{"formula": "Si(100)-(2×1), with one OH and one H on each dimer, and every OH on the same side of the row", "case": "surface Si atom (bonded to 2 Si, and to N and F of the adsorbate; 2.9 Å below the adsorbate-free surface's top heavy atom) beside reacted NF3 (split into N (on Si) and 3 × F (on Si)), coverage 0.85 per nm²", "xc": "r2SCAN+rVV10", "remark": "other products may be lower", "length of the shortest silicon–silicon bond [Å]": 2.35, "max. Si-Si bond distance [Å]": 2.38, "interatomic distance of the Si-N bond (substrate to adsorbate) [Å]": 1.72, "interatomic distance of the Si-F bond (substrate to adsorbate) [Å]": 1.82}
{"formula": "bare TiSi2 (001) substrate (C54 phase)", "case": "surface Si atom (bonded to 2 Si and 4 Ti, and to B of the adsorbate; 0.1 Å above the adsorbate-free surface's top heavy atom) beside reacted B2H6 (rearranged), adsorbed at a surface density of 0.64 × 10¹⁴ per cm²", "xc": "r2SCAN+rVV10", "remark": "the thin slab distorts; the surface is metastable, as it has a lower form; other products may be lower", "length of the shortest silicon–silicon bond [Å]": 2.55, "max. Si-Si bond distance [Å]": 2.56, "Si-Ti bond length (min) [Å]": 2.66, "longest Si-Ti bond distance [Å]": 2.87, "interatomic distance of the Si-B bond (substrate to adsorbate) [Å]": 2.05}